Calculated properties

[rev-vdW-DF2] surface reaction RhCl(PF₃)₂(ads) → RhCl(PF₃)(ads) + PF₃(ads) on CH₃-covered Rh(111) (6.4 CH₃ per nm²), 1.57 nm² cell (remark: the barrier may be too high, as the path starts above the reactants' lowest state): Rh-P distance in the transition state (breaking bond) = 3.13 Å, magnitude of the transition state's imaginary frequency (rigid slab) = 73 cm-1, net Bader charge on the adsorbate in the transition state = -0.43 e, zero-point correction to the forward barrier = -0.02 eV
[rev-vdW-DF2] RhH(PF₃)₄(ads) → RhH(PF₃)₃(ads) + PF₃(ads) on mixed-terminated (Al/Rh) RhAl(110): Rh-P distance in the transition state (breaking bond) = 3.06 Å, magnitude of the transition state's imaginary frequency (rigid slab) = 69 cm-1, net Bader charge on the adsorbate in the transition state = -0.32 e, zero-point correction to the forward barrier = -0.08 eV